First-principles data

crystal; space group; system; method; remark; result
cubic Ag; Fm-3m, cubic; Co diffusing by the vacancy mechanism, on Ag's site, paired with a vacancy of Ag; r2SCAN; -; "net Bader charge of the Co atom in the transition state 0.34 e; local magnetic moment on Co in the transition state 2.06 μB; saddle-point relaxation volume -6.7 Å³; shortest Co-Ag interatomic distance at the saddle point 2.60 Å"
bare Co(0001); -; "surface Co atom (bonded to 9 Co, and to Cl and W of the adsorbate; 0.1 Å above the adsorbate-free surface's top heavy atom; one of 2 alike) beside reacted WOCl4 (split into Cl3OW (on Co) and Cl (on Co)), coverage 1.19 per nm²"; r²SCAN on r²SCAN+rVV10 geometries; other products may be lower; "ground-state q_Bader(Co) 0.15 e; Bader charge of Co with the core hole (hole charge included) 0.02 e; Co atomic spin moment (ground state) 1.86 μB; local spin magnetic moment on Co in the core-hole state 0.52 μB"
extra Co atom in low-density amorphous SiO2; -; charge +2, mean over cells' lowest sites; r2SCAN; the glass is a bond-switching model; "Bader charge on the Co atom 1.42 e; total spin magnetic moment 3 μB"